Compound; Space group; Case; Method; Remark; Result
HfPt9Zn2; P4/mmm; neutral B interstitial, 24-atom cell, from the pure elements; PET-MAD-S 1.6 (machine-learned potential); -; formation enthalpy 0.04 eV
SnTe2; Pa-3; (110) surface, 7.9 Å film; GGA-PBEsol; doubtful: the cells may differ in a second way, such as a distortion that only some of them made, so their differences needn't come from the stated change; ionisation energy 4.40 eV
filled skutterudite LaRu4As12; Im-3; Pt substituting for Ru, 1 in 8; r2SCAN+SOC; -; electronic DOS in a window of about ±0.4 eV centered on the Fermi energy 0.124 states/eV per atom
Ga4AlN2P3; R3m; (11-20) surface, 7.2 Å film; r2SCAN+SOC; -; electron affinity χ 4.17 eV
Ca₂IrZn₆; P3̄m1; (0001) facet, 6.0-Å-thick slab; r²SCAN; -; surface energy 0.99 J m⁻²
InGa₃N₂As₂; Pm; substitutional Sn impurity at the As site (next to 3 Ga and 1 In), 1-in-8 replacement; HSEsol; -; electronic DOS in a window of about ±0.4 eV centered on the Fermi energy 0.097 states/eV per atom
In₂Si₂O₇; Fd3̄m; -; vdW-DF; doubtful: it includes the strain energy of another functional's geometry; E_form -2.19 eV/atom
MgZnSiO4; Pmc21; Li substituting for Mg, 1 in 4; r²SCAN; -; "theoretical maximum bandgap in the neighbourhood of the Fermi energy 4.115 eV; theoretical electronic gap between occupied and empty levels 0.035 eV"